| Crystal | Method | Remark | Result |
|---|---|---|---|
| surface reaction NH3* + Br* → NH2* + HBr* on the Si-terminated (111) surface of C54 TiSi2 | rev-vdW-DF2 | - | N-H bond length in the transition state (breaking bond) 1.78 Å; hydrogen-bromine distance in the activated complex (bond being formed) 1.51 Å; magnitude of the imaginary frequency at the transition state in the rigid-slab approximation 195 cm-1; net QTAIM charge on the adsorbate in the transition state -0.73 e; E_ZPE(TS) − E_ZPE(IS) -0.16 eV |
| SiHCl* → SiH* + Cl* on the Mo/Si-terminated (110) surface of tetragonal MoSi2 | harmonic transition-state theory on optB88-vdW//rev-vdW-DF2 | the same calculation in rev-vdW-DF2 missed its lab check on barriers | log10 of the forward rate coefficient in s⁻¹ at 200 °C 11.9; log10 of the forward rate coefficient in s⁻¹ at 300 °C 12.1; log10 of the forward rate coefficient in s⁻¹ at 400 °C 12.2; lg(k_rev/s⁻¹) at 300 °C, site-normalised, unit coverages 8.5 |